Simulation summary

With HSE06, we obtain for Cd at the Ga position in luzonite Ga0.75Al0.25As (alloy with an ordered atomic arrangement) a distance from the Cd atom to its nearest neighbour, As (charge -1) of 2.58 Å and a displacement of the Cd atom from the lattice site (charge -1) of 0.01 Å.